When RuCuO5 in P2/m is calculated with r2SCAN+rVV10, the largest atomic magnetic moment is 1.16 μB, the magnetic polarization J is 0.00 T and the magnitude of the spin polarisation of the Fermi-level density of states is 0.00 %.